compound & system & method & remark & core-level Hf 4f7/2 binding-energy shift (relative to the substrate's own line) [eV] \\
\hline
hydroxylated m-HfO2(-111) slab with 2.3 singly coordinated and 2.3 bridge-bonded OH groups per nm² of surface & surface Hf atom (bonded to 6 O, and to Cl of the adsorbate; 1.9 Å below the adsorbate-free surface's top heavy atom; one of 2 alike) beside intact adsorbed BCl3, areal coverage of 0.76 per square nanometer & PBEsol ΔSCF on r2SCAN+rVV10 geometries & its lab check passed, but had no case like this; a bond of the surface opens; less sure for a transition metal in a compound & 0.07 \\